Computed values

baddeleyite-type HfO2, complex formed by La replacing Hf and F replacing O (LaHf–FO), charge +1, spin 1/2, on the O site with 3 Hf at a mean 2.08 Å, about C1 symmetry, nucleus: Hf with 7 O at 2.03 to 2.23 Å, 3.11 Å from the atom with the most spin
functional: HSE06
remark: the isotropic part lacks core polarization
isotropic ¹⁷⁷Hf hyperfine coupling a: -7.44 MHz
axial ¹⁷⁷Hf hyperfine coupling b (A∥ = a + 2b): -0.34 MHz